Calculated properties

| compound | symmetry | functional | plasma frequency [eV] | rms Fermi velocity [×10⁵ m/s] | resistivity times mean free path [×10⁻¹⁶ Ω m²] | lowest plasma frequency [eV] | highest plasma frequency [eV] | resistivity times mean free path along best axis [×10⁻¹⁶ Ω m²] |
|---|---|---|---|---|---|---|---|---|
| KNp2S4 | No. 10 | r²SCAN+rVV10 | 0.86 | 2.04 | 145 | 0.05 | 1.32 | 69.1 |
| SrGaGe | P63/mmc | DFT-r2SCAN | 2.83 | 4.76 | 30.4 | 2.44 | 3.47 | 23.0 |